Simulation summary

At the PBEsol level, γ-TiCu(001) (#129) (5.8 Å film) shows a total density of states (TDOS) at E$_F$ of 2.626 states/eV per atom.